Calculated properties

Task: estimate the DFT (r2SCAN) result for the (11-20) surface of La2AgSi3 (space group P-6m2) (8.4 Å film).
Answer: mean nearest-neighbour distance 2.648 Å, geometric slab thickness excluding atomic radii 6.490 Å and minimum nearest-neighbour distance 2.367 Å

Q: What does DFT (r2SCAN) give for the (010) face of orthorhombic WRuCu2Al6 (space group No. 38) (film thickness 4.3 Å)?
A: The mean nearest-neighbour distance is 2.509 Å, the geometric slab thickness excluding atomic radii is 3.349 Å and the minimum nearest-neighbour distance is 2.421 Å.

Task: estimate the DFT (PBEsol) result for a film, in (110) orientation, of CrRh4 (approximately 13 Å thick, {210} in cubic notation, with copper replacing the outermost rhodium).
Answer: mean nearest-neighbour distance 2.580 Å, thickness excluding van der Waals radii 11.43 Å and d_NN between a substituted site and the rest of the film 2.498 Å

Q: What does DFT (r2SCAN) give for the (001) face of orthorhombic Nb2Sn3 (space group No. 64) (film thickness 7.1 Å)?
A: The mean nearest-neighbour distance is 2.760 Å, the geometric slab thickness excluding atomic radii is 6.583 Å and the minimum nearest-neighbour distance is 2.514 Å.

Task: estimate the DFT (r2SCAN) result for the (10-10) surface of Au5Ag (space group P-62m) (8.6 Å film).
Answer: mean nearest-neighbour distance 2.768 Å, geometric slab thickness excluding atomic radii 6.970 Å and minimum nearest-neighbour distance 2.726 Å

Q: What does DFT (r2SCAN) give for the (100) face of tetragonal LaCuRhGe2 (space group No. 119) (film thickness 4.2 Å)?
A: The mean nearest-neighbour distance is 2.483 Å, the geometric slab thickness excluding atomic radii is 3.273 Å and the minimum nearest-neighbour distance is 2.433 Å.

Q: What does hybrid DFT (HSE06) give for the (001) face of monoclinic MnSe2O5 (space group No. 15) (film thickness 10.2 Å)?
A: The mean nearest-neighbour distance is 1.735 Å, the geometric slab thickness excluding atomic radii is 9.393 Å and the minimum nearest-neighbour distance is 1.648 Å.

Q: What does DFT (r2SCAN) give for the (110) face of monoclinic Ta2S3 (space group No. 11) (film thickness 8.6 Å)?
A: The mean nearest-neighbour distance is 2.367 Å, the geometric slab thickness excluding atomic radii is 7.877 Å and the minimum nearest-neighbour distance is 2.268 Å.

Q: What does DFT (r2SCAN) give for the (100) face of orthorhombic Pt5Cu2Ga (space group No. 55) (film thickness 5.4 Å)?
A: The mean nearest-neighbour distance is 2.526 Å, the geometric slab thickness excluding atomic radii is 4.230 Å and the minimum nearest-neighbour distance is 2.454 Å.

Task: estimate the DFT (PBEsol) result for the (100) surface of Mn2Ga5 (space group P4/mbm) (4.3 Å film).
Answer: mean nearest-neighbour distance 2.446 Å, geometric slab thickness excluding atomic radii 4.201 Å and minimum nearest-neighbour distance 2.443 Å

Task: estimate the DFT (r2SCAN) result for the (100) face of orthorhombic Co3Ga2Ge2 (space group No. 71) (film thickness 7.8 Å).
Answer: mean nearest-neighbour distance 2.357 Å, geometric slab thickness excluding atomic radii 6.394 Å and minimum nearest-neighbour distance 2.284 Å

Task: estimate the DFT (r2SCAN) result for the (101) face of tetragonal Nb2Pt (space group No. 140) (film thickness 8.0 Å).
Answer: mean nearest-neighbour distance 2.627 Å, geometric slab thickness excluding atomic radii 6.437 Å and minimum nearest-neighbour distance 2.557 Å

Q: What does DFT (r2SCAN) give for the (100) surface of WPtNi2 (space group I-4m2) (5.5 Å film)?
A: The mean nearest-neighbour distance is 2.520 Å, the geometric slab thickness excluding atomic radii is 3.616 Å and the minimum nearest-neighbour distance is 2.497 Å.

Q: What does DFT (PBEsol) give for a film, in (101) orientation, of Sc2O (~12 Å thick, outermost Sc replaced by La)?
A: The mean nearest-neighbour distance is 2.176 Å, the thickness excluding van der Waals radii is 11.60 Å and the d_NN between a substituted site and the rest of the film is 2.368 Å.

Task: estimate the DFT (r2SCAN) result for the (001) face of pyrite-type lead dioxide (film thickness 10.8 Å).
Answer: mean nearest-neighbour distance 2.115 Å, geometric slab thickness excluding atomic radii 9.986 Å and minimum nearest-neighbour distance 2.040 Å

Q: What does DFT (r2SCAN) give for the (11-20) face of rhombohedral Na2ScO6I (space group No. 148) (film thickness 11.0 Å)?
A: The mean nearest-neighbour distance is 1.940 Å, the geometric slab thickness excluding atomic radii is 10.37 Å and the minimum nearest-neighbour distance is 1.787 Å.

Task: estimate the DFT (r2SCAN) result for the (100) face of tetragonal Zr6C2N (space group No. 136) (film thickness 10.8 Å).
Answer: mean nearest-neighbour distance 2.252 Å, geometric slab thickness excluding atomic radii 9.948 Å and minimum nearest-neighbour distance 2.130 Å

Task: estimate the DFT (r2SCAN) result for the (100) face of tetragonal CaPdMnGe2 (space group No. 119) (film thickness 4.1 Å).
Answer: mean nearest-neighbour distance 2.589 Å, geometric slab thickness excluding atomic radii 3.518 Å and minimum nearest-neighbour distance 2.446 Å

Q: What does DFT (r2SCAN) give for the (100) face of tetragonal IrRh3 (space group No. 139) (film thickness 9.5 Å)?
A: The mean nearest-neighbour distance is 2.626 Å, the geometric slab thickness excluding atomic radii is 7.525 Å and the minimum nearest-neighbour distance is 2.601 Å.

Task: estimate the DFT (r2SCAN) result for the (10-10) surface of Sc3As2S (space group P-3m1) (16.3 Å film).
Answer: mean nearest-neighbour distance 2.623 Å, geometric slab thickness excluding atomic radii 15.54 Å and minimum nearest-neighbour distance 2.499 Å

Q: What does DFT (r2SCAN) give for the (110) face of cubic MoMnAs (space group No. 216) (film thickness 7.9 Å)?
A: The mean nearest-neighbour distance is 2.350 Å, the geometric slab thickness excluding atomic radii is 5.998 Å and the minimum nearest-neighbour distance is 2.306 Å.

Task: estimate the DFT (r2SCAN) result for the (010) face of orthorhombic Ti6CoCu5 (space group No. 35) (film thickness 6.5 Å).
Answer: mean nearest-neighbour distance 2.452 Å, geometric slab thickness excluding atomic radii 4.233 Å and minimum nearest-neighbour distance 2.286 Å

Q: What does DFT (PBEsol) give for a film, in (101) orientation, of ScAgAs2 (thickness t ≈ 11 Å (ordered-cell indices), Li substitution at the outermost Ag sites)?
A: The mean nearest-neighbour distance is 2.655 Å, the thickness excluding van der Waals radii is 9.429 Å and the d_NN between a substituted site and the rest of the film is 2.620 Å.

Q: What does DFT (r2SCAN) give for the (100) face of orthorhombic Pt5Zn2Al (space group No. 55) (film thickness 13.5 Å)?
A: The mean nearest-neighbour distance is 2.563 Å, the geometric slab thickness excluding atomic radii is 12.48 Å and the minimum nearest-neighbour distance is 2.455 Å.

Task: estimate the DFT (r2SCAN) result for the (11-20) face of rhombohedral MgVN2 (space group No. 166) (film thickness 4.3 Å).
Answer: mean nearest-neighbour distance 1.953 Å, geometric slab thickness excluding atomic radii 2.979 Å and minimum nearest-neighbour distance 1.866 Å

Task: estimate the DFT (r2SCAN) result for the (11-20) surface of BaZrPd2Sb2 (space group P-3m1) (6.8 Å film).
Answer: mean nearest-neighbour distance 2.823 Å, geometric slab thickness excluding atomic radii 5.109 Å and minimum nearest-neighbour distance 2.656 Å

Task: estimate the DFT (r2SCAN) result for the (101) face of tetragonal Ti3Ru2Pt (space group No. 123) (film thickness 11.7 Å).
Answer: mean nearest-neighbour distance 2.570 Å, geometric slab thickness excluding atomic radii 10.46 Å and minimum nearest-neighbour distance 2.391 Å

Task: estimate the DFT (r2SCAN) result for the (10-10) face of rhombohedral MgSc2Hf (space group No. 166) (film thickness 4.6 Å).
Answer: mean nearest-neighbour distance 2.993 Å, geometric slab thickness excluding atomic radii 3.444 Å and minimum nearest-neighbour distance 2.854 Å

Q: What does DFT (r2SCAN) give for the (11-20) face of rhombohedral AuIn2Sn2Sb (space group No. 166) (film thickness 5.4 Å)?
A: The mean nearest-neighbour distance is 2.841 Å, the geometric slab thickness excluding atomic radii is 2.733 Å and the minimum nearest-neighbour distance is 2.727 Å.

Q: What does DFT (r2SCAN) give for the (110) face of L10 TaIr (film thickness 6.0 Å)?
A: The mean nearest-neighbour distance is 2.755 Å, the geometric slab thickness excluding atomic radii is 4.009 Å and the minimum nearest-neighbour distance is 2.731 Å.

Task: estimate the DFT (r2SCAN) result for the (100) face of tetragonal vanadium monoxide (VO) (space group No. 129) (film thickness 12.6 Å).
Answer: mean nearest-neighbour distance 1.986 Å, geometric slab thickness excluding atomic radii 11.79 Å and minimum nearest-neighbour distance 1.932 Å

Task: estimate the DFT (r2SCAN) result for the (010) face of monoclinic PbGe2F6 (space group No. 12) (film thickness 10.4 Å).
Answer: mean nearest-neighbour distance 1.923 Å, geometric slab thickness excluding atomic radii 8.239 Å and minimum nearest-neighbour distance 1.844 Å